When CaLa2Sb2 (P4/mbm) is calculated with r2SCAN+rVV10, the states at the Fermi level is 0.30 per eV per atom.
When ordered LaTe0.8S0.2 (I4/mmm) is calculated with r2SCAN+rVV10, the states at the Fermi level is 0.58 per eV per atom.
When Hf8Pd3Zn (P4/mmm) is calculated with r2SCAN, the states at the Fermi level is 0.55 per eV per atom.
We ran r2SCAN on BaSrCa2Rh (P4/mmm) and found that its states at the Fermi level is 0.66 per eV per atom.
When MoCrP (P-62m) is calculated with r2SCAN, the states at the Fermi level is 0.66 per eV per atom.
When HfNiZn2 (Cmcm) is calculated with r2SCAN, the states at the Fermi level is 0.52 per eV per atom.
When Ni9Ga2S2 (I-4m2) is calculated with r2SCAN, the states at the Fermi level is 0.61 per eV per atom.
We ran r2SCAN on La2RhPt3Al4 (P-4m2) and found that its states at the Fermi level is 0.64 per eV per atom.